First-principles data

With vdW-DF, we obtain for Ir1 Ru1 Sc3 Tl1 [No. 139] (remark: doubtful: it includes the strain energy of another functional's geometry) a ΔH_mix relative to Sc3Ru2Tl (P4/mmm) and Sc3Ir2Tl (P4/mmm) of -23.11 meV atom⁻¹.